Q: What does MS-PBEl give for CsCuS in Cmcm?
A: The formation energy from the elements is -0.75 eV atom⁻¹.

Q: What does DFT-PBEsol give for CaSn2Se3 in P-3m1?
A: The formation energy from the elements is -0.94 eV atom⁻¹.

Task: estimate the DFT (LDA) result for Sr4SbTe2Cl in I4/mmm (remark: doubtful).
Answer: electron effective mass m* 0.37 m_0

Task: estimate the BLYP result for BaVN3 in Cmcm.
Answer: formation energy from the elements -1.15 eV atom⁻¹

Task: estimate the DFT-r2SCAN result for GaAl2P3 in Immm (remark: without LO-TO splitting).
Answer: highest Γ-point phonon frequency 298 cm⁻¹

Task: estimate the DFT (LDA) result for L12 Pt3In in Pm-3m (+3.6% uniaxial strain along [001]) (remark: doubtful).
Answer: total energy per atom referenced to zero strain 10.22 meV per atom

Task: estimate the DFT-r2SCAN result for Ba2SrO3 in Cmcm.
Answer: mass density 5.876 g/cm³, avg. NN distance rNN 2.629 Å, cell parameter a 11.21 Å, lattice constant b 6.398 Å, unit-cell parameter c 6.465 Å and mean nearest-neighbour (NN) distance of barium for a coordination number of 6 2.722 Å

Task: estimate the DFT-r2SCAN result for BaSrZr2O6 in Imm2.
Answer: formation energy from the elements -3.59 eV atom⁻¹

Q: What does DFT-HSE06 give for SrZnPtO4 in P2/m?
A: The formation energy from the elements is -1.50 eV atom⁻¹.

Q: What does DFT-HSE06 give for MoPd2 in Immm (remark: without LO-TO splitting)?
A: The highest Γ-point phonon frequency is 218 cm⁻¹.

Task: estimate the DFT-HSE06 result for Li2LaYTe4 in P2/m.
Answer: calculated band gap 1.65 eV

Task: estimate the DFT-r2SCAN result for CaScSe2 in R-3m.
Answer: cell volume per atom 22.8 Å³/atom

Q: What does DFT-r2SCAN give for Cd3Se2S in Cmc21?
A: The highest Γ-point phonon frequency of the simulation cell is 272.9 cm⁻¹ and the energy of mixing ΔE_mix (reference states: CdS and CdSe, both in space group P63mc) is 1.909 meV per atom.

Task: estimate the DSH result for In4GaP4As in I-4m2 (at 2 GPa).
Answer: calculated direct gap Eg,dir 1.492 eV

Task: estimate the MS-B86bl result for HfScZnGa in I-4m2 (on the lattice of HfTiZnGa).
Answer: electronic density of states near the Fermi level (within about 0.2 eV) 0.695 states/eV per atom and mean Fermi velocity ⟨vF⟩ 3.662 10⁵ m/s

Task: estimate the BEEF-vdW result for TiVMoTe6 in Cm.
Answer: electronic density of states near the Fermi level (within about 0.4 eV) 0.607 states/eV per atom

Q: What does DFT-PBEsol give for Ba3Ti2S7 in I4/mmm (at 0.5 GPa)?
A: The cell volume per atom is 23.1 Å³/atom.

Q: What does PET-MAD-S 1.6 (machine-learned potential) give for Sc2Al3 in P4/m?
A: The lowest zone-center optical phonon frequency (negative if imaginary) is 160.7 cm⁻¹.

Q: What does DFT-r2SCAN give for CaS3 in Aea2 (-0.75% biaxial strain in the (001) plane)?
A: The lowest zone-center optical phonon frequency (negative if imaginary) is -34.12 cm⁻¹.

Task: estimate the PET-OMat-S (machine-learned potential) result for NaMg2AlS4 in I-42m (under biaxial strain of -2.4% in the (100) plane).
Answer: total energy per atom referenced to zero strain 4.969 meV per atom and avg. in-plane stress (+ = tension) -1.438 GPa

Q: What does DD-r2SCANH give for orthorhombic perovskite lanthanum yttriate (under biaxial strain of +1.2% in the (001) plane)?
A: The calculated band gap is 7.31 eV.

Task: estimate the DFT-PBEsol result for AuCu6Zn in P4/mmm.
Answer: lowest zone-center optical phonon frequency (negative if imaginary) 90.35 cm⁻¹, ab-plane electron-phonon resistivity at 300 K 3.663 uOhm cm, ρph(300 K) along c 3.163 uOhm cm, λep 0.174 and electron mean free path (EMFP) at 300 K 25.35 nm

Task: estimate the PET-MAD-S 1.6 (machine-learned potential) result for Cs2ZnF4 in I4/mmm.
Answer: formation energy from the elements -2.86 eV atom⁻¹

Task: estimate the DFT (LDA) result for ZrTa2SiC2 in P63mc (remark: doubtful: it includes the strain energy of another functional's geometry).
Answer: formation energy from the elements -0.72 eV atom⁻¹